formula  symmetry  system  method  remark  isotropic hyperfine parameter a for ²⁷Al [MHz]  ²⁷Al dipolar hyperfine coupling b (A_∥ = a_iso + 2b) [MHz]
wurtzite AlN  P63mc, No. 186  defect pair of a zinc-for-aluminum substitution and a hafnium-for-aluminum substitution (Zn(Al)–Hf(Al)), charge -1, spin 1/2, about Cs symmetry, nucleus: Al with 4 N at 1.89 to 1.93 Å, 2.99 Å from the atom with the most spin, mean of 2 alike  HSE06  the isotropic part lacks core polarization  10.3  7.80